PdRu3 (Pm-3m, #221) by PBE+D3(BJ) (remark: without LO-TO splitting) → highest phonon wavenumber at q = 0 (without LO–TO splitting) 221 cm⁻¹
InGaAs2 (P3m1), +0.8% biaxial strain in the (0001) plane by MACE-MPA-0 (machine-learned potential) (remark: without LO-TO splitting) → highest phonon wavenumber at q = 0 (without LO–TO splitting) 234 cm⁻¹
N3TiZr2 (Immm, #71) by PET-OMat-S (machine-learned potential) (remark: without LO-TO splitting) → highest phonon wavenumber at q = 0 (without LO–TO splitting) 543 cm⁻¹
lanthanum yttrium oxide (P-3m1, #164), biaxial ε∥ = -0.5%, (10-10) plane by MACE-MPA-0 (machine-learned potential) (remark: without LO-TO splitting) → highest phonon wavenumber at q = 0 (without LO–TO splitting) 555 cm⁻¹